With r2SCAN+rVV10, we obtain for CdBiO2Br(001) surface (P4mm, no. 99) (remark: may be polar) a surface energy γ of 1.08 J m-2.

Calculations on AlLi2HO2 (P-3m1, no. 164) with DFT-HSE06 yield a calculated band gap E_g of 6.28 eV.

Calculations on Fe8LaCa3As8 (P222, no. 16) with DFT-r2SCAN yield a formation energy per atom of -0.62 eV atom⁻¹.

With r2SCAN+rVV10, we obtain for TlGa11Sb12 (P3m1) a net spin moment of 0.00 μB per atom.

With DFT-r2SCAN, we obtain for Mo7TaGe16(001) surface (I4/mmm, no. 139) a surface energy γ of 1.51 J m-2.

Calculations on N3H12MgZn4Ga2F15 (C2, no. 5) with HSEsol yield a calculated band gap E_g of 5.46 eV.

Calculations on MoCa2SrO6 (P-1, no. 2) with DFT-r2SCAN yield a formation energy per atom of -2.91 eV atom⁻¹.

Calculations on BaN6 (Fddd, no. 70) with DFT-HSE06 yield a volume per atom of 17.6 Å^3/atom.

Calculations on AcO (Fm-3m) with DFT-r2SCAN yield a modulus of rigidity of 55 GPa and a Young's modulus of 141 GPa.

Calculations on a Cu_i center in CrIn36Zn3N40 (Pm, no. 6) with DFT-r2SCAN yield a volume change on inserting one Cu atom of 16.7 Å3 and a change in total magnetic moment of the cell on adding one Cu atom of 0.87 μ_B.

Calculations on Sc6MnCo2O12 (I41/amd, no. 141) with r2SCAN+U+rVV10 yield a volume per atom of 12.0 Å^3/atom.

With r2SCAN+rVV10, we obtain for ordered Rb0.5K0.5Se (P-62m, no. 189) a formation energy per atom of -1.11 eV atom⁻¹.

Calculations on SnGa2MgAs4 (I-42m, no. 121) with G₀W₀@r2SCAN (with r2SCAN's spin-orbit coupling added) yield a calculated smallest direct gap from G0W0 with spin-orbit coupling of 1.20 eV and a calculated offset of the smallest direct gap above the band gap in G0W0 with SOC of 0.00 eV.

Calculations on Cd4Pt4Cs (P4/mmm, no. 123) with DFT-r2SCAN yield a calculated density of 11.75 g/cm3, a decomposition energy (negative if stable) of 116 meV atom⁻¹, a cohesive energy of 3.33 eV atom⁻¹ and a density of states at the Fermi energy of 0.31 per eV per atom.

Calculations on Be3MgSe4 (P-4m2, no. 115) with DFT-r2SCAN yield a volume per atom of 19.2 Å^3/atom.

With DFT-HSE06, we obtain for AlLu3C3 (Pnma, no. 62) a calculated smallest valence-to-conduction band separation at the same k-point of 0.51 eV and a calculated E_g^SOC of 0.47 eV.

Calculations on V4Si5As3 (P4mm, no. 99) with DFT-r2SCAN yield a formation energy per atom of -0.42 eV atom⁻¹.

Calculations on KNaNi2Rh2AlSi3 (P4mm) with r2SCAN+rVV10 yield a net spin moment of 0.00 μB per atom.

Calculations on MgYLaO4(105) surface (I4mm, no. 107) with DFT-r2SCAN yield a surface energy γ of 1.02 J m-2.

Calculations on the (11-20) surface of Zn3IO6 (R3) with DFT-r2SCAN yield a surface energy γ of 0.56 J m-2.

With DFT-r2SCAN, we obtain for FeYSi (Pnma, no. 62) a largest atomic magnetic moment of 2.63 μ_B, a μ_0M_s of 0.00 T and an abs((N_↑ − N_↓)/(N_↑ + N_↓)) at E_F of 0.00 %.

With DFT-r2SCAN, we obtain for W8SnSr15O40 (P1, no. 1) a modulus of rigidity of 49 GPa and a Young's modulus of 122 GPa.

With DFT-r2SCAN, we obtain for PaAgO3 (Pnma, no. 62) a modulus of rigidity of 36 GPa and a Young's modulus of 98 GPa.

Calculations on Ni3CsGe2Si2 (R-3m, no. 166) with DFT-PBEsol yield a calculated band gap E_g of 0.00 eV.